[r²SCAN] LuAl3 (P63/mmc), (0001) surface, 6.9 Å film: work function φ = 3.83 eV
[GGA-PBEsol] LaSi2TaO8 (I-4m2, No. 119): length of lattice vector a = 6.882 Å, c-axis length = 5.998 Å, D_calc = 5.892 g cm⁻³, mean distance to the closest neighbouring atom = 1.751 Å, closest atom–atom distance = 1.642 Å
[GGA-PBEsol] ordered Ga0.5Al1.5O3 (R-3, No. 148), (11-20)-oriented surface, 4.8 Å thin film: mean distance to the closest neighbouring atom = 1.762 Å, slab thickness between the outermost nuclei = 4.111 Å, closest atom–atom distance = 1.698 Å
[LAK] InGa2Se3, sheet (remark: doubtful): conduction band minimum below the vacuum level = 3.52 eV
[PET-MAD-S 1.6 (machine-learned potential)] HfTaC2 (P4/mmm, No. 123), neutral C vacancy defect (next to 4 Hf and 2 Ta), 32-atom supercell, elemental reference states: defect formation enthalpy ΔHf = 1.26 eV
[GGA-PBE] hexagonal NiSe (P63/mmc, No. 194), (10-10)-oriented surface, 9.4 Å thin film (remark: doubtful: it includes the strain energy of another functional's geometry): surface energy γ = 0.33 J/m²
[r²SCAN] rock-salt HfN, (001)-oriented surface, 9.0 Å thin film: work function φ = 2.13 eV [expt.: HfN (Fm-3m): work function = 3.7 eV]
[PBE+D3(BJ)] TiSnS4 (P3m1, No. 156), In substitutional on Sn, substitution level 1/4 (remark: doubtful: the moment doesn't fit the electron count, so bands are partly filled on this k-mesh): total spin moment per cell = 0.877 μ_B, maximum local spin moment = 0.068 μ_B
[DFT-LDA] TiCu2, (001) film, roughly 9 angstroms thick, using the ordered phase's crystallographic axes: calculated band gap = 0.00 eV
[SevenNet-l3i5+D3(BJ) (machine-learned potential)] WN2 (P-6m2, No. 187), (11-20)-oriented surface, 5.8 Å thin film: surface energy γ = 2.88 J/m²
[GGA-PBEsol] Sn3Ge3N8 (Pm), neutral Sn vacancy (site 1 of 3), 28-atom cell: calculated energy separation between the highest filled and lowest empty states = 0.000 eV
[DFT-LDA] NbWS2Se2 (P-6m2) (remark: doubtful): mean density of states in a window of roughly ±0.4 eV centred on EF = 0.415 states/eV per atom